Within r2SCAN+rVV10, PtCoSi4 in R-3m is found to have a volume per atom of 14.0 Å^3/atom.
Ta2HfGe6 in C222 was studied in r2SCAN meta-GGA, where its volume per atom equals 16.4 Å^3/atom.
CuZn2CdMg2O6 in Cm was studied in MACE-MPA-0 (machine-learned potential), where its volume per atom equals 12.9 Å^3/atom.
tetragonal SnP was studied in PET-MAD-S 1.6 (machine-learned potential), where its volume per atom equals 22.4 Å^3/atom.